DFT results

compound, symmetry, method, result
Tl3PbNi4O14, R-3m, DFT-r2SCAN, modulus of rigidity (G) 52 GPa; modulus of elasticity in tension 143 GPa
Mn2O8Si3, "P2221, no. 17", DFT-r2SCAN, modulus of rigidity (G) 30 GPa; modulus of elasticity in tension 75 GPa
Co2B2O3Se3, P-3c1, r2SCAN+rVV10, cell volume per atom 16 Å^3/atom
LaN2OTa, "I212121, no. 24", r2SCAN+rVV10, total magnetic moment per atom 0.0 μ_B/atom
NbTe4W, "P-1, no. 2", DFT-r2SCAN, mass density 8.04 g/cm3; E_coh 4.22 eV atom⁻¹; DOS(EF) 0.445 per eV per atom
TiMo2In, P4/nmm, DFT-r2SCAN, cell volume per atom 18 Å^3/atom
GeIn2S5, "Fddd, no. 70", r2SCAN+rVV10, total magnetic moment per atom 0.0 μ_B/atom
Ir4PbTe3, "P63/mmc, no. 194", DFT-r2SCAN, total magnetic moment per atom 0.0 μ_B/atom
Ag2SiO5, P4/mmm, DFT-r2SCAN, "highest magnetic moment on any atom 0.60 μ_B; μ0M 0.17 T; abs(P(EF)) 16 %; lowest energy among non-FM spin configurations, referenced to FM 8 meV per magnetic atom"
GaMn5Os2, "P-4m2, no. 115", DFT-r2SCAN, cell volume per atom 14 Å^3/atom
(1 1 1)-oriented Ge2Ru surface, "C2/m, no. 12", DFT-r2SCAN, work function φ 4.7 eV
InMn2O6W, "P1, no. 1", r2SCAN+U, modulus of rigidity (G) 63 GPa; modulus of elasticity in tension 169 GPa
Fe5MgNb4Sb5, "I-4, no. 82", DFT-r2SCAN, cell volume per atom 18 Å^3/atom
SrYSnSb3, P3m1, DFT-r2SCAN, mass density 5.62 g/cm3; energy relative to competing phases 49 meV per atom; E_coh 3.63 eV atom⁻¹; DOS(EF) 0.21 per eV per atom
(2 1 2)-oriented Au3HgNb2V10 surface, "Pmmm, no. 47", DFT-PBEsol, specific surface energy 2.4 J/m2
P2S5, P31m, r2SCAN+rVV10, modulus of rigidity (G) 9 GPa; modulus of elasticity in tension 23 GPa